DFT results

RPBE//rev-vdW-DF2 predicts that the decomposition of surface-bound HCO to surface-bound CO and hydrogen adatom on Rh(111) has an activation barrier from the adsorbed reactant of 0.35 eV.

DD-r2SCAN gives a Hf vacancy defect in o-HfO2 (Pca2_1, no. 29) (total spin moment of 0 μB in the -2 charge state and 1 μB in the -3 charge state, with a metastable structure in the -2 charge state) (remark: a lower electronic state was found; one charge is never the lowest (negative U); one vibration describes it poorly; such barriers missed their lab check, and real ones can be far lower) a classical capture barrier from the configuration-coordinate curves (hole capture at charge -3) of 0.12 eV.

rev-vdW-DF2//r2SCAN+rVV10 predicts that the etch reaction NiCl2(s) + PMe3(g) → NiCl2(PMe3)(g) of bulk crystalline NiCl2 (R-3m) (remark: only r2SCAN+rVV10 has a lab check's verdict; a structure isn't fully relaxed; another spin state is close in energy) has an overall reaction energy per atom removed of 0.09 eV.

harmonic transition-state theory on rev-vdW-DF2 gives the reaction MoF* → Mo* + F* on Si-terminated tetragonal MoSi2(112) precovered with 12.1 F per nm² (supercell area of 1.24 nm²) (remark: this method missed its lab check on clean surfaces' barriers; the surface itself rearranges; the barrier may be too high, as the path starts above the reactants' lowest state; the layer rearranges into a higher form than its reference, and a lower one may exist; may include a further rebuilding of the surface; may be too fast, as any rise to the separated fragments isn't counted) a log10 of the forward rate constant in s⁻¹ (200 °C) of -15.8, a log10 of the forward rate constant in s⁻¹ (300 °C) of -10.9 and a log10 of the forward rate constant in s⁻¹ (400 °C) of -7.5.

r2SCAN predicts that an In atom (bonded to 5 O; to 6 O without the defect; 2.79 Å from the defect) at interstitial H (charge +1; as a hydroxyl; nearest metals Ga at 2.4 Å, In at 2.7 Å, Ga at 2.8 Å, In at 2.8 Å and In at 2.8 Å) in amorphous In-Ga-Zn oxide (In:Ga:Zn = 4:2:3) (remark: not checked against measurements; a learned potential made the glass; without the cell's charged background, about 0.2 eV higher per unit of positive charge; with the core hole its sign may differ) has an initial-state In 1s binding-energy shift (relative to its element's mean in the defect-free film) of 0.35 eV and an initial-state In 1s binding-energy shift (relative to the same atom without the defect) of 0.13 eV.

r2SCAN+rVV10 predicts that N substituting for B in free-standing single-layer h-BN has a most stable charge with Fermi level in mid gap of 0.00 e.

scalar-relativistic r2SCAN predicts that an isolated Mn⁰–Kr⁰ atom pair (lowest state found, V(r)/(Z_1Z_2e²/4πε_0r)) (remark: not checked against measurements) has a screening function (0.6 Å apart) of 0.0391, a screening function (0.7 Å apart) of 0.0272, a screening function (0.8 Å apart) of 0.0189, a screening function (0.9 Å apart) of 0.0130, a screening function (1 Å apart) of 0.00917 and a screening function (1.1 Å apart) of 0.00656.

r2SCAN + transition-state theory predicts that H_i defect in amorphous In-Ga-Zn oxide, cation ratio In:Ga:Zn = 2:2:1 (N = 168 atoms, sample 3) (remark: a learned potential made the glass; the activation energy is too high, to judge by measurements) has a log10 of the defect's diffusivity in cm²/s (at 300 °C, Fermi level at the conduction band minimum, with trapping at charge -1) of -12.4 and a log10 of the defect's diffusivity in cm²/s (at 400 °C, Fermi level at the conduction band minimum, with trapping at charge -1) of -10.8.

r2SCAN+rVV10 gives a shorted capacitor of polar (Pca21) Hf0.5Zr0.5O2 (111) between Ru(0001) electrodes (6 cation planes thick, ordered alloy, hcp Ru strained to fit the film, abrupt single-domain model, polarization counted from cubic fluorite, with 1 O removed for each outermost cation at its top interface, polarized toward the top interface, at the interface that the polarization points away from) (remark: not checked against measurements) a distance from the film's outermost cations to the electrode's first plane of 2.87 Å, a buckling of the electrode's first plane of 0.15 Å, a Bader charge of the nearer half of the electrode of 1.14 e/nm², a mean Bader charge of the film's outermost O of -1.24 e and a greatest height of the film's O beyond its outermost cations of 0.95 Å.

r2SCAN+rVV10 gives a Cr interstitial in 2H-MoS2 (P6_3/mmc, no. 194) (remark: a lower state may be missing) a unpaired electrons (charge +2) of 4, a unpaired electrons (charge +1) of 5, a local moment on the Cr atom (charge +2, in its PAW sphere) of 3.25 μB and a local moment on the Cr atom (charge +1, in its PAW sphere) of 3.56 μB.

r2SCAN ΔSCF on HSE06 geometries gives an O atom (bonded to 3 Al at 1.77 to 1.92 Å; 5.0 Å into the amorphous Al2O3 from the interface) in a stack of a-Al2O3/a-InGaZn4O7 stack (remark: atoms' shifts narrowly missed their lab check; one small model of the interface; includes this model's interface dipole) a core-level O 1s binding-energy shift (relative to the mean line inside the amorphous InGaZn4O7) of 0.19 eV.

PBEsol ΔSCF on r2SCAN geometries gives a complex of a H interstitial and a S-for-O substitution in quartz (SiO2) (P3_221, no. 154) (charge -1, atom: S with 2 Si at 2.02 to 2.40 Å, part of the defect) (remark: such values missed their lab check, which had only other elements) a core-level S 2p binding-energy shift (relative to S on O's site at charge 0) of -2.42 eV.

rev-vdW-DF2 predicts that atomic F adsorbed on Si-terminated MnP-type RhSi(011) (axes b < a < c) has a zero-point energy change on adsorption of 0.06 eV, a net Bader charge on the adsorbate of -0.86 e, a work function change on adsorption (one adsorbate per 1.58 nm²) of 0.25 eV and a highest harmonic wavenumber of the adsorbate of 620 cm-1.

HSE06 gives a Si dangling bond (backed by two Si and one O) near the interface of HfSiO4 on Si(001) (0.6 Å into the Si from interface 2, the lower (001) face of Si against HfSiO4, total charge 0, reaction: Si• + HF → Si-F + H) (remark: one path at one site in one model; the released atom ends up bonded, not free; an end point may not be fully relaxed; more than one step, with one saddle converged; not checked against measurements) a reverse barrier of 1.84 eV.

rev-vdW-DF2//r2SCAN+rVV10 predicts that a neutral B atom on Ge's site in H-covered Ge(001)-2×1 (1.28 nm² cell) (remark: r2SCAN+rVV10 missed its lab check) has a segregation energy from the ninth atomic layer to the sixth atomic layer (negative if favourable) of 0.01 eV and a segregation energy from the ninth atomic layer to the top atomic layer, with that site's H gone to the gas as ½ H2 (negative if favourable) of 0.88 eV.

r2SCAN molecular dynamics gives one impact of a neutral 15 eV He atom on bare (100) face of W (normal impact, aim point at in-plane distances of 1.81 and 1.89 Å from two outermost-layer W atoms, sample at 0 K, depths referenced to the topmost host atom, negative outward) (remark: one trajectory, not a mean) a depth of the projectile (at 0.5 fs) of -3.02 Å, a depth of the projectile (at 2.9 fs) of -2.37 Å, a depth of the projectile (at 5.4 fs) of -1.72 Å, a depth of the projectile (at 7.8 fs) of -1.07 Å, a depth of the projectile (at 10.4 fs) of -0.43 Å and a depth of the projectile (at 13.2 fs) of 0.22 Å.

PBE0-D3(BJ)//ωB97X-D3(BJ) predicts that the gas-phase electron-impact dissociative ionization InH2(NH2) + e⁻ → NH2⁺ + InH2 + 2e⁻ (remark: not checked against measurements) has a thermochemical threshold energy at 0 K of 14.25 eV.

HSE06 (relaxed in HSE06) gives the N_O defect in amorphous InGaZnO4 with a low mass density of 5.53 g cm⁻³ (oxygen position formerly bound to one zinc (1.98 Å) and three indium atoms (2.15, 2.40, 2.40 Å)) (remark: a learned potential made the glass; not checked against measurements, and a related check on crystals missed; one site in one model) a transition level below conduction band (+1/0) of 0.08 eV, a transition level below conduction band (0/-1) of 0.70 eV, a transition level above valence band (+1/-1) of 2.26 eV, a transition level above valence band (+1/0) of 2.57 eV and a transition level above valence band (0/-1) of 1.95 eV.

PBEsol on r2SCAN geometries predicts that the (10-10) inversion domain boundary with the IDB* structure in S1 Zn1 (P6_3mc, no. 186) (after in-plane rigid-body translation from the ideal configuration) (remark: not checked against measurements) has a fault energy of 156 mJ/m².

r2SCAN predicts that one F atom replacing one O atom in amorphous In-Ga oxide (In:Ga atomic ratio 2:1) (total charge +1, fluoride configuration, F forming a 1.91 Å bond to Ga and a 2.23 Å bond to In) (remark: a learned potential made the glass) has a highest harmonic wavenumber of the defect's atoms, with the host held of 408 cm-1 and a Bader charge of that F of -0.80 e.

HSE06 ΔSCF on r2SCAN+rVV10 geometries gives a surface N atom (bonded to 2 H and Si, and to Br of the adsorbate; donating an H bond to N; level with the adsorbate-free surface's top heavy atom) beside intact adsorbed Br2 on (0001) surface of β-Si3N4 with NH2 and NH coverages of 6.0 and 6.0 nm⁻² (adsorbed at a surface density of 0.67 × 10¹⁴ per cm²) (remark: its lab check passed, but had no case like this) a core-level N 1s binding energy (from the vacuum level of the adsorbate-free surface, calibrated to one measured line) of 402.71 eV and a core-level N 1s binding-energy shift (relative to the substrate's own line) of 2.27 eV.

ωB97M-V/SMD//B3LYP-D4 predicts that the first transition state in the aqueous cleavage of the Si-C bond of Si(OH)3-CH=CH2 (a cluster model of a low-k film, as made or after a plasma) by acid hydrolysis with H3O⁺ (3 further explicit waters, etchant at 1 mol/L, direct path with no adduct; at this point: H transfer) has a Si-C Wiberg bond order (bond to the leaving group) of 0.53, an intrinsic atomic orbital charge on the central Si of 1.90 e and an intrinsic atomic orbital charge on the leaving C of -0.69 e.

r2SCAN predicts that a Gd-for-Al substitution in wurtzite AlN (uncharged) has an on-site force constant of Gd (softest direction) of 21.4 eV/Å², an on-site force constant of Gd (intermediate direction) of 25.3 eV/Å² and an on-site force constant of Gd (stiffest direction) of 25.3 eV/Å².

ωB97M(2)//PBE0-D3(BJ) predicts that the gas-phase reaction Hf(NEtMe)(OMe)3 → Hf(NHMe)(OMe)3 + C2H4 (remark: not checked against measurements) has a reaction enthalpy at 298 K of 87.9 kJ/mol.

r2SCAN predicts that an In atom (bonded to 6 O; 2.12 Å from the defect) at an O vacancy (charge +2; the missing O was bonded to 1 In and 2 Ga; nearest metals Ga at 2.1 Å, In at 2.1 Å, Ga at 2.2 Å, Ga at 2.6 Å and Ga at 3.4 Å) in a-InGaO (In:Ga = 1:2) (remark: not checked against measurements; a learned potential made the glass; includes a lasting rearrangement of the glass; without the cell's charged background, about 0.2 eV higher per unit of positive charge; with the core hole its sign may differ) has an initial-state In 1s binding-energy shift (relative to its element's mean in the defect-free film) of 0.15 eV and an initial-state In 1s binding-energy shift (relative to the same atom without the defect) of 0.10 eV.

r2SCAN+rVV10 predicts that AlMe2Cl adsorbed on bare C54-TiSi2(001) (coverage 0.64 per nm², reacted: its Cl on 1 Ti, 2 of its C on 1 Ti, its Al on 2 Si and 2 Ti, 2 of its H on 1 Ti, inserted into a surface bond, and in the surface 2 Si-Si and 2 Si-Ti bonds opened and 1 Si-Ti and 1 Si-Si bonds formed) (remark: not checked against measurements; the thin slab distorts; counts from the monomer, though the vapour can be largely dimers; the surface is metastable, as it has a lower form; other products may be lower) has a reactive adsorption energy from the gas (negative if exothermic) of -2.40 eV.

r2SCAN+rVV10 gives rutile TiO2 with 2 Ti replaced by Al and 1 oxygen vacancy in a supercell of 12 formula units (stress-free P1 structure, one SQS configuration) (remark: not checked against measurements) an effective coordination number of Al of 4.9, a largest displacement of Al from its ideal site of 0.37 Å and a largest displacement of O from its ideal site of 0.20 Å.

r2SCAN molecular dynamics predicts that a knocked-on aluminum atom in Al2 O3 (corundum structure, PKA coordinated by 6 O, 190-atom supercell at 0 K, recoil direction [1 -0.81 -0.19 -0.49], 39° from the direction to a bonded neighbor, impact parameter 0.7 Å with the Al atom 3.1 Å ahead, single trajectory, PKA energy 56.3 eV) has a kinetic energy of the struck atom (at 3.37 fs) of 50.94 eV, a kinetic energy of the struck atom (at 5.09 fs) of 45.06 eV, a kinetic energy of the struck atom (at 7.52 fs) of 39.39 eV, a kinetic energy of the struck atom (at 10.82 fs) of 30.58 eV, a kinetic energy of the struck atom (at 16.24 fs) of 10.20 eV and a kinetic energy of the struck atom (at 24.61 fs) of 0.80 eV.

ωB97M-V//ωB97X-D3(BJ) predicts that gaseous ZrEtCl⁻ (anion of: chloro(ethyl)zirconium) has a ground-state spin multiplicity of 2.

LAK on r2SCAN geometries gives an O atom (bonded to 2 Ga and 1 Zn; 3.26 Å from the defect) at interstitial H (charge -1; as a hydroxyl; nearest metals Zn at 2.4 Å, Zn at 2.5 Å, Zn at 2.6 Å, Zn at 2.8 Å and Ga at 2.8 Å) in a-GaZnO (Ga:Zn = 2:1) (remark: such values missed their lab check; a learned potential made the glass; metals trap two of the electrons, and in HSE06 such forms are almost never as stable as charge +1; includes a lasting rearrangement of the glass) a quadrupole coupling C_Q of ¹⁷O of 5.34 MHz.

PBEsol gives Ruddlesden-Popper Ca3Zr2O7 (stress-free, space group Cmc21, the ideal Ruddlesden-Popper cell's axes a ≤ b) a lattice constant a of 4.023 Å, a lattice constant b of 4.023 Å, a lattice constant c of 19.691 Å and a volume per formula unit of 159.29 Å³.

r2SCAN predicts that an In atom (bonded to 6 O; 3.94 Å from the defect) at interstitial H (charge -1; as H on metal; nearest metals Zn at 1.7 Å, In at 2.1 Å, Ga at 2.2 Å, In at 3.2 Å and In at 3.7 Å) in amorphous mixed oxide of indium, gallium and zinc in the atomic proportions 4:1:1 (remark: not checked against measurements; a learned potential made the glass; usually not the lowest form at this charge; includes a lasting rearrangement of the glass; without the cell's charged background, about 0.2 eV higher per unit of positive charge; with the core hole its sign may differ) has an initial-state In 1s binding-energy shift (relative to its element's mean in the defect-free film) of -0.01 eV and an initial-state In 1s binding-energy shift (relative to the same atom without the defect) of 0.21 eV.